Task: estimate the rev-vdW-DF2//r2SCAN+rVV10 result for the reaction Si-H* + Mo(cht)(CO)3 → Si-Mo(CO)3(cht·H)* (Mo(cht)(CO)3 = tricarbonyl(cycloheptatriene)molybdenum) on Si(100)-(2×1), with one H on each dimer atom (1.18 nm² cell) (remark: r2SCAN+rVV10 missed its lab check on barriers).
Answer: energy barrier with respect to the adsorbed state 1.02 eV and ΔETS (vs. separated reactants) 0.51 eV

Q: What does HSE06-D3(BJ)//r2SCAN+rVV10 give for the reaction SiH2Cl2(g) → SiH2Cl* + Cl* (dissociative adsorption; the two halves go to the two atoms of one dimer) at whichever two nearby dimer atoms give the lowest path (bare Si and bare Si) on clean 2×1 Ge(001) with all top-layer sites occupied by silicon (2.56 nm² surface cell) (remark: r2SCAN+rVV10 missed its lab check on barriers)?
A: The activation energy with respect to the adsorbed reactant is 0.03 eV, the relative energy of the transition state (zero = separated reactants) is -0.52 eV, the reverse barrier is 1.94 eV and the energetic span δE, max(Ej − Ei) with state j after state i is 0.03 eV.

Task: estimate the ωB97M-V//r2SCAN+rVV10 with a CCSD(T) cluster correction result for the etch step (*O)2Si(OH)2 + HCl(g) → (*O)2SiCl(OH) + H2O(g) (HCl replacing OH) on hydroxylated α-quartz SiO2(0001) surface with a geminal silanol density of 9.7 OH/nm² (1.44 nm² surface cell) (remark: r2SCAN+rVV10 missed its lab check on barriers; the saddle may be that of another motion).
Answer: reaction barrier with respect to the adsorbed reactant 1.09 eV, apparent activation barrier relative to the separated reactants 0.91 eV and activation energy of the reverse reaction, measured from the adsorbed products 0.82 eV

Q: What does rev-vdW-DF2//r2SCAN+rVV10 give for the reaction [C5H7O2]* + Hf(OtBu)4 → OtBu* + [C5H7O2]Hf(OtBu)3* (Hf(OtBu)4 = tetrakis(tert-butoxo)hafnium) at a full inhibitor layer of acetylacetone (enol) (bound by Hacac + OH* → C5H7O2* + H2O; 3.3 per nm²) on amorphous HfO2 with 6.7 OH per nm² (1.19 nm² cell) (remark: not checked against measurements; a higher saddle may lie on the way; an unconfirmed saddle; crowded by its periodic images; one patch of a glass that a learned potential made)?
A: The energy barrier with respect to the adsorbed state is 3.65 eV.

Q: What does HSE06-D3(BJ)//r2SCAN+rVV10 give for the reaction HfCp(OMe)3 → Hf(C5H5)(OMe)2* + OMe* (HfCp(OMe)3 = (cyclopentadienyl)trimethoxohafnium) on amorphous Ta2O5 with 4.7 OH per nm² (1.27 nm² cell) (remark: r2SCAN+rVV10 missed its lab check on barriers; crowded by its periodic images; includes a rearrangement of the surface; one patch of a glass that a learned potential made; the saddle may be that of another motion; the slab has a lower form)?
A: The energy barrier with respect to the adsorbed state is 0.64 eV.

Q: What does rev-vdW-DF2//r2SCAN+rVV10 give for the reaction O-H* + SiCl4 → O-SiCl3* + HCl (first ligand exchange) on (0001)-oriented α-Al2O3 with a hydroxylated surface, 15.3 bridge-bonded OH per nm² (1.37 nm² surface cell) (remark: r2SCAN+rVV10 missed its lab check on barriers)?
A: The activation energy with respect to the adsorbed reactant is 0.76 eV, the relative energy of the transition state (zero = separated reactants) is 0.36 eV and the energetic span δE, max(Ej − Ei) with state j after state i, desorption included is 0.76 eV.

Task: estimate the optB88-vdW//r2SCAN+rVV10 result for the reaction Ru(tmm)(CO)2* + H2 → Ru(tmm)(CO)(H2)* + CO on amorphous Si3N4 with 4.3 NH2 and 4.3 NH per nm², carrying the product of Ru(tmm)(CO)3 → Ru(tmm)(CO)2* + CO (1.16 nm² supercell) (remark: not checked against measurements; a lower path may exist; its edge-sharing tetrahedra may be unusually reactive; one patch of a glass that a learned potential made; the slab has a lower form).
Answer: energy barrier with respect to the adsorbed state 1.95 eV and ΔETS (vs. separated reactants) 1.82 eV

Task: estimate the r2SCAN+rVV10 result for the etch step *WO2 + *O → WO3(g) (the W is an adatom, and takes O from the terrace) on W(110) with a terrace O density of 8.0 per nm² (1.13 nm² surface cell) (remark: not checked against measurements; a higher saddle may lie on the way).
Answer: activation energy 0.81 eV, activation energy of the reverse reaction, measured from the adsorbed products 0.67 eV and highest overall barrier between any state and a later state, with the desorption step counted 5.95 eV